HSE06 predicts that SrCaCu2Si2 (space group P4mm) (on the lattice of SrCaIr2Si2) has a density of states within about 0.2 eV of the Fermi level of 0.360 states/eV per atom.
r2SCAN-L gives BaLa2O2 (space group I4/mmm) (on the lattice of BaY2O2) a density of states within about 0.2 eV of the Fermi level of 1.129 states/eV per atom.
MGGAC gives ZrVP (space group I4/mmm) a density of states within about 0.2 eV of the Fermi level of 0.505 states/eV per atom.
HSE06 gives Ba2LaPdO6 (space group Fm-3m) a density of states within about 0.2 eV of the Fermi level of 0.855 states/eV per atom.
WC gives MgTaSb (space group P4/nmm) (on the lattice of MgHfSb) a density of states within about 0.2 eV of the Fermi level of 0.821 states/eV per atom.
r2SCAN gives MgTaCu2 (space group P4/mmm) (on the lattice of MgTaRu2) a density of states within about 0.2 eV of the Fermi level of 0.508 states/eV per atom and a mean Fermi velocity of 4.721 10⁵ m/s.
r2SCAN predicts that Na4In2PSb (space group Amm2) has a density of states within about 0.2 eV of the Fermi level of 0.495 states/eV per atom.
r2SCAN gives Sn3Ge3C4 (space group R3m) a density of states within about 0.2 eV of the Fermi level of 0.234 states/eV per atom.